Computed values

* low-density a-InGaZnO4 (ρ = 5.24 g/cm³), Zn atom (bonded to 4 O; 2.61 Å from the defect) at interstitial H (charge -1; as H on metal; nearest metals Zn at 1.6 Å, Zn at 2.6 Å, Ga at 2.7 Å, Zn at 3.1 Å and In at 3.1 Å): HSE06 on r2SCAN geometries (remark: such values missed their lab check; a learned potential made the glass; usually not the lowest form at this charge; the sign means little, as η is near 1) ⁶⁷Zn quadrupole coupling C_Q (eQV_zz/h) 17.7 MHz